[PBE+SOC] HgCuAs (No. 129), under an applied pressure of 1.5 GPa: volume = 18.5 Å³/atom
[mBJ] InAlN2 (P3m1): calculated Eg (direct) = 1.790 eV; vs expt.: Al0.5In0.5N (alloy, wurtzite, P63mc): optical gap = 2.56 eV (film, sputtered on sapphire, degenerate n-type 10^20-10^21 cm-3, Burstein-Moss shifted)
[CHGNet 0.3.0 (machine-learned potential)] SiWO₅ (No. 107): volume = 15.1 Å³/atom
[PBE] ordered Mg₀.₅Zn₀.₅O (No. 156): a = 3.298 Å, c-axis length = 5.204 Å, crystallographic density Dx = 4.122 g/cc, mean nearest-neighbour distance = 1.995 Å
[PBEsol] CsAg3O2 (P-3m1): harmonic mean of the directional hole effective masses = 0.736 m_0
[PBE] Ti₂MoIrSi₄ (No. 6): a = 4.841 Å, lattice constant b = 3.854 Å, c-axis length = 6.199 Å, crystallographic density Dx = 7.127 g/cc, mean nearest-neighbour distance = 2.478 Å, ∠(a, c) of the conventional cell = 91.63 deg
[rev-vdW-DF2] PbGeCO6 (P2): calculated energy band gap = 1.07 eV
[PBEsol] Ti₆GaSb (No. 187), under an applied pressure of 5 GPa: mean density of states in a window of roughly ±0.2 eV centred on EF = 0.987 states/eV per atom